Calculated properties

crystal & space group & case & theory & ¹⁷O hyperfine coupling (Axx + Ayy + Azz)/3 [MHz] & oxygen-17 anisotropic hyperfine constant b, defined by A∥ = a + 2b [MHz] & quadrupolar coupling constant χ of oxygen-17 [MHz] & ηQ & N↑ − N↓ in the atom's Voronoi cell [electrons] & site-projected net spin of s character (PAW sphere) [electrons] \\
\hline
quartz (silica) & P3221 & pair made of O-site C and O-site C, charge -1, spin 1/2, about C1 symmetry, nucleus: O with 2 Si at 1.60 to 1.65 Å, 2.86 Å from the atom with the most spin & HSE & -11.2 & -3.68 & -4.95 & 0.28 & 0.023 & 0.001 \\